{"formula": "tetragonal (P42/nmc) phase of ZrO2 doped with Gd on 6.25% of cation sites, with 1.56% of the O sites vacant for charge compensation", "case": "polar-phase (111) in-plane lattice, ε_∥ = +1%, this phase in its lowest-energy epitaxial orientation, single quasirandom Zr30Gd2O63 supercell", "xc": "r2SCAN+rVV10", "mass density ρ [g/cm³]": 6.149, "effective frequency of the polar lattice vibrations [cm^-1]": 199}
{"formula": "single oxygen vacancy with an added NH unit near the amorphous HfO2/amorphous In2O3 heterointerface", "case": "2.0 Å from interface 1 on the amorphous HfO2 side", "xc": "TASK", "remark": "one site in one model; a metastable level in HSE06; the passivant doesn't stay bonded at the defect; the same calculation in HSE06 missed its lab check", "+1/0 trap level above the valence band edge of amorphous In2O3 [eV]": 0.55}